{"compound": "PtSTe", "space_group": "P-3m1", "system": "neutral S-on-Pt antisite (next to 6 S), 24-atom cell", "method": "r2SCAN", "N(E) within ~0.4 eV of E_F [states/eV per atom]": 0.324}
{"compound": "TaZrC₂", "space_group": "R3̄m, #166", "method": "optB86b-vdW", "N(E) within ~0.4 eV of E_F [states/eV per atom]": 0.282}
{"compound": "CoMnCs₄S₄", "space_group": "I222, #23", "method": "MACE-MPA-0 (machine-learned potential)", "ΔE_f [eV per atom]": -0.89}
{"compound": "FeNi", "system": "(110)-oriented film, with a thickness of about 10 Å", "method": "PBEsol", "magnetic moment per atom [μ_B/atom]": 1.68}
{"compound": "Al₂GaInP₄(112̄0) slab", "space_group": "P3m1, #156", "system": "3.9 Å thick film", "method": "SCAN", "ionization energy [eV]": 6.07}
{"compound": "Al₄NiIr₂Ru", "space_group": "Pmmm, #47", "method": "PBE", "N(E) within ~0.4 eV of E_F [states/eV per atom]": 0.258}
{"compound": "ordered Ge₁.₅Si₁.₅N₄", "space_group": "P6̄, #174", "method": "PBE", "bulk modulus B [GPa]": 200}
{"compound": "NiAg3In2", "space_group": "Pm", "method": "r2SCAN", "V/N [Å³/atom]": 17.5}